First-principles data

HSE06 ΔSCF on r2SCAN geometries run on monoclinic ZrO2 in P21/c, Ga on Zr's site next to Ge on Zr's site, charge -3, atom: Ge with 3 O at 1.94 to 2.02 Å, part of the defect (remark: such values missed their lab check) finished: Ge 2p core-level shift with respect to Ge_Zr in the 0 charge state = -2.33 eV
HSE06 ΔSCF run on SiO2 on Si0.5Ge0.5(001) biaxially strained to the Si lattice constant, Ge atom (bonded to 2 Si at 2.36 to 2.38 Å and 2 Ge at 2.42 to 2.43 Å; 3.3 Å from the defect's centre; 7.6 Å into the Si0.5Ge0.5 from the other interface) at interstitial H (charge +1; 8.3 Å into the Si0.5Ge0.5 from the interface) in a stack (remark: atoms' shifts narrowly missed their lab check; one small model of the interface; the alloy is an ordered stand-in) finished: Ge 2p core-level shift relative to the same atom in the defect-free structure = 0.40 eV
PBEsol ΔSCF on r2SCAN geometries run on argutite (germanium oxide), pair made of a substitutional As impurity at the Ge site and the O vacancy, charge -1, atom: Ge with 5 O at 1.91 to 1.96 Å, 1.8 Å from the defect (remark: such values missed their lab check) finished: Ge 2p core-electron binding energy shift (ΔCEBE) relative to the pristine lattice = -1.19 eV
HSE06 ΔSCF on r2SCAN geometries run on germanium-I, pair made of a substitutional Bi dopant and a substitutional Si dopant, at the measured lattice, charge +1, atom: Ge with 3 Ge at 2.44 Å and 1 Bi at 2.69 Å, 2.7 Å from the defect (remark: such values missed their lab check; one k-point can split like atoms by about 0.3 eV) finished: Ge 2p core-electron binding energy shift (ΔCEBE) relative to the pristine lattice = 0.38 eV
HSE06 ΔSCF on r2SCAN geometries run on wurtzite aluminium nitride, pair made of a substitutional Ge impurity at the Al site and a substitutional O impurity at the N site, charge -2, atom: Ge with 3 N at 2.11 to 2.52 Å and 2 Al at 2.70 Å, part of the defect (remark: such values missed their lab check) finished: Ge 2p core-level shift with respect to Ge_Al in the +1 charge state = -4.63 eV
HSE06 ΔSCF run on pseudomorphic Si0.5Ge0.5/Si(001), Ge atom (bonded to 3 Si at 2.40 to 2.47 Å; 2.1 Å from the defect's centre; 2.0 Å into the Si0.5Ge0.5 from the interface) at a Si vacancy (charge -1; spin moment 1 μB; 0.7 Å into the Si0.5Ge0.5 from the interface) in a stack (remark: atoms' shifts narrowly missed their lab check; one small model of the interface; the mean of any spin-split line; includes a move of the unpaired electrons, which photoemission may not show) finished: Ge 2p core-level shift (CLS) from the mean binding energy inside the Si0.5Ge0.5 in the absence of the defect = -0.82 eV
r2SCAN ΔSCF run on α-Al2O3 in R-3c, Ca on Al's site next to Ge on Al's site, charge 0, atom: Ge with 6 O at 1.89 to 1.92 Å, part of the defect (remark: such values missed their lab check) finished: Ge 2p core-level shift with respect to Ge_Al in the +1 charge state = -0.64 eV, Ge 2p initial-state CLS vs. Ge_Al (q = +1) = -0.64 eV, final-state contribution to the Ge 2p core-level shift relative to Ge on the Al site in charge state +1 = 0.00 eV
PBEsol ΔSCF on HSE06 geometries run on HfO2 on (001)-oriented Ge, Ge atom (bonded to 1 F at 1.72 Å, 1 O at 1.85 Å and 2 Ge at 2.46 to 2.50 Å; bonded to the added F; 0.6 Å into the Ge from the interface) at a Ge dangling bond (backed by two Ge and one O) with added F (charge 0; 0.2 Å into the amorphous HfO2 from the interface) in a stack (remark: atoms' shifts narrowly missed their lab check; one small model of the interface) finished: ΔBE(Ge 2p) vs. the interior mean of defect-free Ge = 1.18 eV, Ge 2p core-level shift in the initial-state approximation, relative to the average for atoms inside the germanium in the absence of the defect = 0.60 eV, Ge 2p BE shift due to core-hole screening, relative to the mean line inside the Ge in the absence of the defect = 0.58 eV
HSE06 ΔSCF run on GeO2 on (001)-oriented Ge, Ge atom (bonded to 1 O at 1.78 Å and 3 Ge at 2.47 to 2.54 Å; 1.5 Å from the defect's centre; 1.2 Å into the Ge from the interface) at an O vacancy (charge 0; 0.1 Å into the amorphous GeO2 from the interface) in a stack (remark: atoms' shifts narrowly missed their lab check; one small model of the interface) finished: Ge 2p core-level shift relative to the same atom in the defect-free structure = -0.20 eV
HSE06 ΔSCF on r2SCAN geometries run on alpha-quartz silicon dioxide, pair made of a substitutional Ge impurity at the Si site and a Cu interstitial defect, charge +1, atom: Ge with 4 O at 1.71 to 1.79 Å, part of the defect (remark: such values missed their lab check) finished: Ge 2p core-level shift with respect to Ge_Si in the 0 charge state = 1.22 eV
PBEsol ΔSCF on r2SCAN geometries run on monoclinic gallia, pair made of a substitutional Al impurity at the Ga site and a substitutional Ge impurity at the Ga site, charge +1, on the Ga site with 6 O at 1.94 to 2.07 Å and the Ga site with 4 O at 1.84 to 1.87 Å, atom: Ge with 4 O at 1.77 to 1.78 Å, part of the defect (remark: such values missed their lab check) finished: Ge 2p core-level shift with respect to Ge_Ga in the +1 charge state = 0.00 eV
HSE06 ΔSCF on r2SCAN geometries run on A-lanthanum(III) oxide, pair made of a substitutional Ge impurity at the La site and a substitutional Ge impurity at the La site, charge -2, on the O site with 4 La at 2.37 to 2.45 Å, atom: Ge with 3 O at 1.83 to 2.10 Å, part of the defect (remark: such values missed their lab check) finished: Ge 2p core-level shift with respect to Ge_La in the +1 charge state = -1.55 eV
r2SCAN ΔSCF run on 4H-carborundum, pair made of a substitutional Ge impurity at the Si site and a substitutional Ge impurity at the Si site, 4H polytype, charge 0, on the Si site with 4 C at 1.89 to 1.90 Å, atom: Ge with 4 C at 1.95 to 1.97 Å, part of the defect (remark: such values missed their lab check) finished: Ge 2p core-level shift with respect to Ge_Si in the 0 charge state = -0.03 eV, Ge 2p initial-state CLS vs. Ge_Si (q = 0) = -0.04 eV, final-state contribution to the Ge 2p core-level shift relative to Ge on the Si site in charge state 0 = 0.01 eV